rev-vdW-DF2 predicts that monoclinic Fe2 Se4 V1 (space group C2/m) has a mean atomic volume of 18.6 Å^3/atom.
PBE gives Hf6CoBi2 (space group P-62m) a mean atomic volume of 21.5 Å^3/atom.
PBEsol predicts that triclinic Sb4 Se1 Te5 (space group P-1) has a calculated highest occupied to lowest unoccupied eigenvalue gap of 0.092 eV.
PBE gives P at the Se position (P_Se) in B1 yttrium monoselenide (sublattice concentration 1/16) a ΔE_sub of -0.30 eV.